Calculated properties

compound, space group, system, method, remark, result
Cd3V2O8, Pmc21, -, HSE06, -, theoretical lowest direct bandgap 4.40 eV; bandgap calculated with spin–orbit coupling (SOC) 4.27 eV
HfO2, Pbcn, (111) surface plane, r2SCAN, -, surface energy σ 1.5 J/m^2
CaTa2Ir2, I4/mmm, -, r2SCAN, -, bulk modulus K 163 GPa
ZrMoO4, P2/c, -, r2SCAN+U, -, shear modulus of elasticity 73 GPa; modulus of elasticity in tension 197 GPa
Pd3Sn2P, Cmc21, -, r2SCAN, -, net spin moment 0.0 μB per atom
Y2Ir, Pnma, (001) surface plane, r2SCAN, "on (001), C next to Y, H to Ir and Y", r²SCAN barrier height ΔE‡ for dissociating adsorbed CH4 0.91 eV; energy barrier for dissociating gaseous CH4 on the surface (r²SCAN) 0.765 eV; ETS for CH4 dissociation in r2SCAN 0.76 eV
Sb3O4F, P21/c, (001) surface plane, r2SCAN+rVV10, -, VBM depth below vacuum 4.2 eV
Sc3Pd4, R-3, (14-50) surface plane, RPBE, "on (14−50), C next to Pd, O to Sc", "ΔE‡(CO2* dissociation, RPBE) 0.60 eV; RPBE energy of CO2 fragments coadsorbed on neighboring sites -1.94 eV"